Computed values

Task: estimate the r2SCAN on PBEsol geometries result for amorphous NbSi2 (melt-quenched) (remark: a learned potential made the glass).
Answer: approximate fractional Nb character of the projected DOS at εF 81 % and approximate fractional Si character of the projected DOS at εF 19 %

Task: estimate the r2SCAN+rVV10 result for a single Cu atom adsorbed on monolayer 1T-HfS2 (remark: may depend on the cell and k-mesh).
Answer: shortest adatom–S bond length at the saddle point of the hop with the lowest activation energy 2.13 Å, vertical distance above the clean surface's outermost atom at the saddle of the minimum-barrier hop 0.94 Å, Bader charge at the transition state of the lowest-barrier hop 0.51 e and magnitude of the adatom's Hirshfeld spin moment at the transition state of the lowest-barrier hop 0.00 Bohr magnetons

Q: What does r2SCAN-D4/SMD//B3LYP-D4 give for the aqueous cleavage of the Si-Cl bond of SiCl3-Cl by water (helped by HF) (3 further explicit waters, etchant at 1 mol/L, associative path) (remark: this method missed its lab check)?
A: The G_rel of the 3rd intermediate (adduct, T = 25 °C, zero at isolated reactants) is 16.5 kJ mol⁻¹, the ΔG(isolated reactants → Si–Cl cleavage TS4) at 25 °C is 18.6 kJ mol⁻¹ and the Gibbs free energy of the product complex relative to the separated reactants at 25 °C is -33.9 kJ mol⁻¹.

Task: estimate the HSE06 hybrid DFT result for substitutional Nb on the Hf site in the Ti3AlC(001)/m-HfO2(001)/Ti3AlC(001) metal–insulator–metal stack (2.2 Å from the electrode's outer plane at interface 1, at a site bonded to 6 O, 7.5×10¹³ per cm²) (remark: one site in one model; run without spin; only its sign was checked against measurements).
Answer: ΔΦB,n (> 0 when the effective work function increases) 0.36 eV

Q: What does HSE06 on r2SCAN geometries give for an O atom (bonded to 1 In, 1 Ga and 1 Zn; 2.89 Å from the defect) at interstitial H (charge -1; as H on metal; nearest metals Zn at 1.6 Å, Zn at 1.7 Å, Ga at 3.0 Å, In at 3.1 Å and Zn at 3.1 Å) in amorphous InGaZnO4 of low density (5.24 g/cm³) (remark: such values missed their lab check; a learned potential made the glass; usually not the lowest form at this charge; includes a lasting rearrangement of the glass)?
A: The nuclear quadrupole coupling constant C_Q of ¹⁷O is 5.21 MHz.

Q: What does HSE06 (relaxed in HSE06) give for the F-for-O substitution in amorphous In-Ga oxide with 1 In to every 5 Ga (at an O site originally bonded to Ga at 1.87 Å, Ga at 1.89 Å, In at 2.13 Å) (remark: a learned potential made the glass; not checked against measurements; one site in one model)?
A: The charge-state transition level (+1/-1) under the CBM is -0.44 eV.

Task: estimate the ωB97M-V//r2SCAN+rVV10 result for the reaction Ge-H* + SiH3Cl → Ge-SiH3* + HCl on Ge(100)-(2×1) with H-Ge-Ge-H surface dimers (one H per dimer atom) (1.28 nm² cell) (remark: not checked against measurements).
Answer: ΔE, separated reactants → adsorbed products 0.30 eV, reaction energy to the fully separated products, referenced to the separated reactants 0.51 eV and energy of desorption of the volatile product 0.21 eV

Task: estimate the HISS result for a regular Si-O bond near the interface of SiO2 on Si0.75Ge0.25(001) strained to Si (0.6 Å into the Si0.75Ge0.25 from interface 1, total charge 0, reaction: Si-O + H2 → Si-H + H-O) (remark: one path at one site in one model; the reactants have a lower arrangement; not checked against measurements).
Answer: energy change from the isolated neutral site and gaseous H2 to the initial state 0.28 eV

Q: What does HSE06 on r2SCAN+rVV10 geometries give for rock salt Ga0.75Sc0.25N with Y on 2.08% of the cation sites (stress-free, one quasi-random Ga35Sc12YN48 cell) (remark: not checked against measurements)?
A: The E_VBM − E_VBM(wurtzite), aligned at the anions is 0.58 eV and the ΔCBM vs. wurtzite, anion alignment is -0.41 eV.

Q: What does r2SCAN meta-GGA give for an O atom (bonded to 3 In and 1 Ga at 1.88 to 2.35 Å) (the higher in coupling of 2 such) in amorphous In-Ga oxide (In:Ga = 2:1) (defect-free, quenched sample 2) (remark: such values missed their lab check; a learned potential made the glass)?
A: The nuclear quadrupole coupling constant C_Q of ¹⁷O is 3.38 MHz and the asymmetry parameter of the nuclear quadrupole interaction is 0.29.

Task: estimate the rev-vdW-DF2 result for the H-transfer step from adsorbed CH3C(CH)OH to the Ir(211) surface, CH3C(CH)OH* → CH3C(C)OH* + H* (remark: not checked against measurements).
Answer: ΔEr (each adsorbed species calculated separately) -0.28 eV

Q: What does PBE0-D3(BJ) give for gaseous AlMeCl2(OMe2)?
A: The Al-L bond length (L bound through C) is 1.941 Å, the Al-L bond length (L bound through Cl) is 2.138 Å, the Al-L bond length (L bound through O) is 1.944 Å, the IAO charge on the central Al is 1.03 e and the Bader partial charge on the Al centre is 2.41 e.

Q: What does RPBE//r2SCAN+rVV10 give for the reaction Zn* + 2 Hacnac(g) → Zn vacancy holding 2 H + Zn(acnac)2(g) (acnac = 4-iminopent-2-en-2-olate) at a top Zn atom (originally bonded to 3 O) on clean w-ZnO(10-10) (1.34 nm² cell) (remark: r2SCAN+rVV10 missed its lab check on which materials etch)?
A: The overall energy of reaction per atom etched is -0.76 eV.

Q: What does harmonic transition-state theory on r2SCAN+rVV10//rev-vdW-DF2 give for the reaction SiF2I* → SiF2* + I* on Ni/Si-terminated NiSi(111) (remark: the same calculation in rev-vdW-DF2 missed its lab check on barriers)?
A: The log10(kf/s⁻¹) at 200 °C is 11.4, the log10(kf/s⁻¹) at 300 °C is 11.6, the log10(kf/s⁻¹) at 400 °C is 11.7 and the common logarithm of the rate constant of the back reaction in s⁻¹ per site, at 300 °C and unit coverages is 6.4.

Q: What does transition-state theory on optB88-vdW//r2SCAN+rVV10 give for dicarbonyl(cyclopentadienyl)cobalt adsorbed on a full inhibitor layer of bis(dimethylamino)dimethylsilane (bound by SiMe2(NMe2)2 → SiC6H17N2* + ½ H2; 1.9 per nm²) on bare Ru(0001) surface (1.57 nm² cell) (remark: not checked against measurements; it binds more strongly between the inhibitors; with estimated vibrations)?
A: The log10(k_des/s⁻¹) for molecular desorption at 150 °C is 10.7, the log10(k_des/s⁻¹) for molecular desorption at 250 °C is 11.9 and the log10(k_des/s⁻¹) for molecular desorption at 350 °C is 12.8.

Q: What does PBE0-D3(BJ)//ωB97X-D3(BJ) give for the gas-phase dissociation LuMe2 → LuMe + CH3 (remark: not checked against measurements)?
A: The bond dissociation energy at 0 K is 2.19 eV.

Q: What does transition-state theory on rev-vdW-DF2//r2SCAN+rVV10 give for the reaction O-H* + Hf(NMe2)4 → O-Hf(NMe2)3* + HNMe2 (Hf(NMe2)4 = tetrakis(dimethylamido)hafnium) at a full inhibitor layer of butyltrihydroxysilane (bound by Si(nBu)(OH)3 + H* → SiC4H11O2* + H2O; 2.8 per nm²) on OH-terminated amorphous SiO2 (4.1 OH nm⁻²) (1.45 nm² cell, gas at 10 Pa) (remark: not checked against measurements; an unconfirmed saddle; one patch of a glass that a learned potential made; the slab has a lower form; with estimated vibrations)?
A: The log10 of the first-order rate constant for reaction of the adsorbed species, in s⁻¹, at 250 °C is 2.7.

Task: estimate the rev-vdW-DF2 result for Zr(NMe2)4 adsorbed on bare Co(0001) (coverage 0.68 per nm², intact) (remark: the same calculation in r2SCAN+rVV10 missed its lab check).
Answer: adsorption energy (negative if bound) -2.34 eV

Q: What does rev-vdW-DF2 give for the reaction AlCpI* → AlI* + (Cp)* on Al/Ir-terminated IrAl(110) (remark: DFT didn't follow the whole path)?
A: The length of the breaking Al-C bond in the transition state is 3.27 Å, the transition-state imaginary-mode wavenumber with immobile slab atoms, sign dropped is 165 cm⁻¹, the net QTAIM charge on the adsorbate in the transition state is 0.58 e and the ZPE difference between transition state and initial state is -0.05 eV.

Q: What does ωB97M-V/SMD//B3LYP-D4 give for aqueous-phase silicon–nitrogen bond hydrolysis assisted by HF in silicon nitride modeled as the Si(OH)3-NHSiH3 cluster (3 further explicit waters, etchant at 1 mol/L, associative path) (remark: this method missed its lab check; in ωB97M-V/SMD it lies below a neighboring minimum, so is no barrier from that side)?
A: The relative Gibbs energy of TS2 (Si-N cleavage and H transfer, 25 °C, separated reactants = 0) is 29.9 kJ mol⁻¹.

Q: What does r2SCAN+rVV10//rev-vdW-DF2 give for the reaction CH3OH* + Br* → CH3O* + HBr* on Mo(321) (remark: the same calculation in rev-vdW-DF2 missed its lab check)?
A: The activation energy Ea (reference: reactants adsorbed separately) is 1.27 eV.

Task: estimate the r2SCAN+rVV10//rev-vdW-DF2 result for SiOCH(CH3)2 adsorbed on the Si-terminated C54 TiSi2(111) surface (remark: the same calculation in rev-vdW-DF2 missed its lab check).
Answer: ΔE_form (ref. CH4(g), H2O(g), SiH4(g), H2(g)) 1.38 eV

Q: What does r2SCAN+rVV10 give for layered Y-doped Pca2₁ ZrO2, Y on 12.5% of cation sites filling adjacent cation planes ⊥ b in turn, with compensating vacancies on 3.12% of O sites (stress-free, Zr28Y4O62 cell) (remark: the polar phase is strongly distorted)?
A: The average volume per cation is 34.46 Å^3 and the ⟨δ_polar⟩ of the anions from fluorite sites is 0.179 Å.

Q: What does B2GP-PLYP-D3(BJ)//ωB97X-D3(BJ) give for the gas-phase dissociation SiMe3(SMe) → SiMe3 + SMe (remark: not checked against measurements)?
A: The bond dissociation energy at 0 K is 3.81 eV.